Calculated properties

Compound, Space group, System, Functional, Remark, Result
Pb4CdSnS6, P-3m1, -, B1WC, -, calculated band gap 0.91 eV
Ti3Ru, Immm, -, SCAN+rVV10, -, calculated band gap 0.00 eV
Y5SbAs4, Immm, on the lattice of Sc5SbAs4, DFT (r2SCAN), -, lowest optical phonon at the zone centre (negative if imaginary) 68.87 cm⁻¹
ScZrTaO6, P42nm, "+2.4% biaxial strain in the (001) plane, other dimensions held", hybrid DFT (HSE06), -, "calculated smallest direct gap 4.912 eV; mean in-plane stress, positive in tension 9.638 GPa"
CsRb2I3, P-3m1, -, DFT-LDA, -, elastic Debye temperature 111.6 K
Cs3Cl2Br, P-3m1, -, DFT (r2SCAN), without LO-TO splitting, highest zone-center phonon 137 cm⁻¹
La3Au3SbAs2H3, R3, -, hybrid DFT (HSE06), -, formation energy -0.88 eV per atom
Sr3Y2O6, I4/mmm, -, r²SCAN+D3(BJ)-ATM, -, electron effective mass 0.41 electron masses
CsSrTlCl6, P312, -, PET-MAD-S 1.6+D3(BJ) (machine-learned potential), -, volume 37.2 Å³ per atom
Pt2CuZn, Pmm2, -, HSE12, -, density of states within about 0.2 eV of the Fermi level 0.255 states/eV per atom; mean Fermi velocity 10.16 10⁵ m/s
Sr4SiGeO8, F222, -, HISS, -, volume 15.4 Å³ per atom
β-NaFeO2-type MgSiN2, -, +2.25% biaxial strain in the (100) plane, DFT (r2SCAN), -, volume 10.9 Å³ per atom